Simulation summary

At the r²SCAN with HSE06 band edges level, Nb on the Hf site in Ca2HfO4 (Pbam) shows a number of unpaired electrons (q = +1) of 0.00, a number of unpaired electrons (q = 0) of 1 and a number of unpaired electrons (q = -1) of 2.

At the r²SCAN+rVV10 with HSE06 band edges level, Sb on the Sn site in chalcopyrite MgSnSb2 shows a number of unpaired electrons (q = +1) of 0.00 and a number of unpaired electrons (q = 0) of 1.

According to r²SCAN with HSE06 band edges, La on the Ba site in BaLa2PtO5 (P4/mbm) has a number of unpaired electrons (q = +1) of 0.00, a number of unpaired electrons (q = 0) of 1 and a number of unpaired electrons (q = -1) of 0.00.

At the r²SCAN with HSE06 band edges level, Ti on the Ta site in M-type lutetium tantalate (C2/c) shows a number of unpaired electrons (q = +1) of 0.00, a number of unpaired electrons (q = 0) of 1, a number of unpaired electrons (q = -1) of 0.00 and a number of unpaired electrons (q = -2) of 1.

At the r²SCAN with HSE06 band edges level, Li on the Zn site in ZnTaO3F (P-1) (remark: further charges may be stable) shows a number of unpaired electrons (q = 0) of 1 and a number of unpaired electrons (q = -1) of 0.00.

According to r²SCAN with HSE06 band edges, a Cu interstitial in cristobalite-type boron phosphate (I-4) (remark: further charges may be stable) has a number of unpaired electrons (q = +2) of 1, a number of unpaired electrons (q = +1) of 0.00 and a number of unpaired electrons (q = -1) of 0.00.

At the r²SCAN with HSE06 band edges level, Si vacancy in Zn2Si2As3P (C2) shows a number of unpaired electrons (q = +2) of 0.00, a number of unpaired electrons (q = +1) of 1, a number of unpaired electrons (q = 0) of 0.00, a number of unpaired electrons (q = -2) of 2, a number of unpaired electrons (q = -3) of 1 and a number of unpaired electrons (q = -4) of 0.00.

According to r²SCAN+rVV10 with HSE06 band edges, Se on the Cd site in ordered Mg0.5Cd0.5Se (R3m) (remark: further charges may be stable) has a number of unpaired electrons (q = +2) of 0.00, a number of unpaired electrons (q = +1) of 1, a number of unpaired electrons (q = 0) of 0.00 and a number of unpaired electrons (q = -2) of 0.00.

At the r²SCAN with HSE06 band edges level, an O self-interstitial in calcium indate (Fd-3m) shows a number of unpaired electrons (q = +2) of 2, a number of unpaired electrons (q = +1) of 1, a number of unpaired electrons (q = 0) of 0.00, a number of unpaired electrons (q = -1) of 1 and a number of unpaired electrons (q = -2) of 0.00.

According to r²SCAN with HSE06 band edges, Al on Zn's site in defect chalcopyrite ZnGa2S4 (I-4) has a number of unpaired electrons (q = +1) of 0.00, a number of unpaired electrons (q = 0) of 1 and a number of unpaired electrons (q = -1) of 0.00.

At the r²SCAN with HSE06 band edges level, In on the Cd site in Ag2CdZn3Ga2S8 (P1) shows a number of unpaired electrons (q = +1) of 0.00, a number of unpaired electrons (q = 0) of 1 and a number of unpaired electrons (q = -1) of 0.00.

At the r²SCAN with HSE06 band edges level, Si on the N site in beta-silicon nitride (2c site (1/3, 2/3, 0.25)) (remark: further charges may be stable) shows a number of unpaired electrons (q = +3) of 0.00, a number of unpaired electrons (q = +2) of 1, a number of unpaired electrons (q = +1) of 0.00, a number of unpaired electrons (q = 0) of 1 and a number of unpaired electrons (q = -1) of 0.00.

According to r²SCAN+rVV10 with HSE06 band edges, Zr on the Sc site in BaSc2Te4 (Pnma) (multiplicity 4, Wyckoff letter c, fractional position 0.08, 0.25, 0.9) has a number of unpaired electrons (q = +1) of 0.00 and a number of unpaired electrons (q = 0) of 1.

At the r²SCAN+rVV10 with HSE06 band edges level, Li on the Cd site in ordered Mg0.5Cd0.5Te (P3m1) (remark: further charges may be stable) shows a number of unpaired electrons (q = 0) of 1 and a number of unpaired electrons (q = -1) of 0.00.

According to r²SCAN with HSE06 band edges, P on the Si site in wurtz-stannite copper zinc silicon sulfide has a number of unpaired electrons (q = +1) of 0.00, a number of unpaired electrons (q = 0) of 1 and a number of unpaired electrons (q = -1) of 0.00.

According to r²SCAN+rVV10 with HSE06 band edges, N on O's site in Au2O(SeO3)2 (Pba2) (site 4c at 0.12 0.62 0.36) has a number of unpaired electrons (q = +1) of 0.00, a number of unpaired electrons (q = 0) of 1 and a number of unpaired electrons (q = -1) of 0.00.

At the r²SCAN with HSE06 band edges level, Mn on the In site in Sr2In2O5 (C2/m) (remark: further charges may be stable) shows a number of unpaired electrons (q = +2) of 2, a number of unpaired electrons (q = +1) of 3 and a number of unpaired electrons (q = 0) of 4.

According to r²SCAN+rVV10 with HSE06 band edges, a Se monovacancy in NaSmSe2 (R-3m) (remark: further charges may be stable) has a number of unpaired electrons (q = +2) of 0.00, a number of unpaired electrons (q = +1) of 1 and a number of unpaired electrons (q = 0) of 0.00.

According to r²SCAN with HSE06 band edges, an O self-interstitial in α-BaHf(PO4)2 (remark: further charges may be stable) has a number of unpaired electrons (q = +2) of 0.00, a number of unpaired electrons (q = +1) of 1, a number of unpaired electrons (q = 0) of 0.00 and a number of unpaired electrons (q = -2) of 0.00.

At the r²SCAN with HSE06 band edges level, an O self-interstitial in silver zinc phosphate (P2_1/c) shows a number of unpaired electrons (q = +1) of 1, a number of unpaired electrons (q = -1) of 1 and a number of unpaired electrons (q = -2) of 0.00.

According to r²SCAN with HSE06 band edges, Cd on the Ag site in KAgO (I4/mmm) has a number of unpaired electrons (q = +1) of 0.00, a number of unpaired electrons (q = 0) of 1 and a number of unpaired electrons (q = -1) of 0.00.

According to r²SCAN with HSE06 band edges, interstitial O in Hf3GeO8 (I-42m) has a number of unpaired electrons (q = +2) of 0.00, a number of unpaired electrons (q = +1) of 1, a number of unpaired electrons (q = 0) of 0.00 and a number of unpaired electrons (q = -2) of 0.00.

According to r²SCAN+rVV10 with HSE06 band edges, Si vacancy in Ge2SiAs3 (C2/m) (remark: further charges may be stable) has a number of unpaired electrons (q = 0) of 0.00, a number of unpaired electrons (q = -1) of 1 and a number of unpaired electrons (q = -2) of 0.00.

At the r²SCAN with HSE06 band edges level, Cl on the O site in Pb6B10O21 (P-1) (Wyckoff position 2i (0.45, 0.78, 0.47)) (remark: further charges may be stable) shows a number of unpaired electrons (q = +1) of 0.00, a number of unpaired electrons (q = 0) of 1 and a number of unpaired electrons (q = -1) of 0.00.